HSE06 hybrid DFT predicts that KCuMnBr5 (C2/c) has a computed energy gap of 0.81 eV. r2SCAN meta-GGA predicts that NbCoGa (P-62m) has a computed energy gap of 0.00 eV. HSE06 hybrid DFT gives LiGaPaBr6 (P-31c) a computed energy gap of 3.21 eV. HSE06 hybrid DFT gives NaTl3VCl6 (R-3m) a computed energy gap of 2.70 eV. HSE06 hybrid DFT gives C2H4CdIN5 (P21/c) a computed energy gap of 4.54 eV. HSE06 hybrid DFT gives Y3In3HfSe8 (R-3m) a computed energy gap of 0.63 eV. HSE06 hybrid DFT predicts that HfTi4Te10 (P-3m1) has a computed energy gap of 0.00 eV. r2SCAN meta-GGA gives RbCu4S3 (P4/mmm) a computed energy gap of 0.00 eV.